Calculated properties

compound  case  theory  remark  result
atomic F adsorbed on TiN(111), with a full layer of NH in the places of the next N  coverage of 1.08 nm⁻²  r2SCAN+rVV10  an idealized termination; a bond of the surface opens  E_def,surf 2.85 eV; interaction energy of the deformed adsorbate and surface -7.22 eV; change in nonlocal dispersion energy on adsorption 0.05 eV; adsorption-induced change in zero-point energy 0.05 eV; highest-frequency harmonic mode of the adsorbate 704 cm⁻¹
[In(H2NSO3)(H2O)5]²⁺ in aqueous solution  octahedral, singlet, ligand bound by 1 amide N; ligand, in any protonation state: sulfamate  B3LYP-D4/C-PCM with 12 explicit outer waters  -  mean bond length from In to the ligand's amide N 2.280 Å; average In–Ow bond distance 2.205 angstrom; number of H-bonds donated by the solute to the outer waters 10; no. of H-bonds accepted from outer H₂O 4
gas-phase reaction IrHF2 → IrF + HF  -  transition-state theory on PBE0-D3(BJ)  not checked against measurements; the saddle lies below the separated products; spin-orbit coupling is treated only roughly  log10 k∞ (s⁻¹) at 200 °C -7.2; log10 k∞ (s⁻¹) at 300 °C -3.1; log10 k∞ (s⁻¹) at 400 °C -0.2
a 2-atom Ru cluster on bare tetragonal W2N(001), of the β-Mo2N type  -  PBEsol  the surface is metastable, as it has a lower form; the same calculation in r2SCAN+rVV10 missed its lab check; reactions weren't searched for, so a lower one may exist  relative energy of the surface-bond-cleaving geometry versus the lowest-lying intact geometry -1.77 eV
wurtzite GaN alloyed with Be and Sn at 25% and 25% of the cation sites, respectively  stress-free, Ga24Be12Sn12N48 SQS supercell, one configuration  r2SCAN+rVV10  not checked against measurements  longitudinal bulk acoustic wave velocity along the c axis, open circuit 7.60 km s⁻¹
amorphous Al2O3 on amorphous InGaZn4O7  O atom (bonded to 3 Zn at 1.91 to 2.06 Å and 1 In at 2.15 Å; 4.7 Å from the defect's centre; 2.8 Å into the amorphous InGaZn4O7 from the interface) at Si on Zn's site with added H (charge +1; 2.6 Å into the amorphous InGaZn4O7 from the interface) in a stack  r2SCAN ΔSCF on HSE06 geometries  atoms' shifts narrowly missed their lab check; one small model of the interface; includes a wider rearrangement of the stack  core-level shift (CLS) of O 1s from its mean binding energy inside the pristine (defect-free) amorphous InGaZn4O7 -0.09 eV
ZnO in the flat-layer P6_3/mmc-type hexagonal structure (planarity imposed), 50% of cation sites occupied by Mg  epitaxially strained to the (0001) plane of the wurtzite phase at +3% biaxial strain, single Zn24Mg24O48 SQS  r2SCAN+rVV10  not checked against measurements  ΔE vs. wurtzite film 23.6 meV per formula unit
interstitial F in amorphous In-Zn-O with an In/Zn atomic ratio of 2/1  fluoride site at q = -1, bond lengths F–In 2.13 Å, F–Zn 2.25 and 2.30 Å, Fermi level at the CBM, relative to ½F2  HISS  a learned potential made the glass; not checked against measurements; one site in one model  defect formation energy E^f[X^q] for q = -1 -3.57 eV
the gas-phase dissociative ionization e⁻ + Zn(CH2tBu)Cl → Zn(CH2tBu)⁺ + Cl + 2 e⁻  -  r2SCAN-D4//ωB97X-D3(BJ)  not checked against measurements  minimum energy thermochemically required for the reaction at 0 K 11.44 eV
the reaction COH* → CO* + H* on Sc/Si-terminated ScSi(010) (axes c < a < b)  -  r2SCAN+rVV10//rev-vdW-DF2  not checked against measurements; the program warned about an electronic state  ΔE_rxn (species adsorbed separately) -1.42 eV
a-Al2O3 (7.2 OH/nm²)  reaction O-H* + GeH4 → O-GeH3* + H2, 1.11 nm² surface unit cell, gas-phase pressure of 10 Pa  transition-state theory on HSE06-D3(BJ)//r2SCAN+rVV10  r2SCAN+rVV10 missed its lab check on sticking probabilities; a higher saddle may lie on the way; a lower path may exist; includes a surface proton's move; one patch of a glass that a learned potential made; other bonds change too; the slab has a lower form  Arrhenius activation energy of the reaction from the adsorbed state at 250 °C 1.61 eV; lg(k/s⁻¹) for the reaction starting from the adsorbed state, 250 °C -4.7
HfO2 (polar orthorhombic Pca2₁) doped with Ca on 3.12% of the cation sublattice and charge-balanced by vacancies on 1.56% of O sites  biaxially strained (+2%) (001) film, single Hf31CaO63 SQS, coherent polarization reversal by exchange of the polar and nonpolar spacer layers  r2SCAN  not checked against measurements  activation barrier for ferroelectric switching 11.4 meV per formula unit; total energy change on polarization reversal with the dopant configuration frozen 9.1 meV per formula unit; half the switched polarization along c 40.1 μC cm⁻²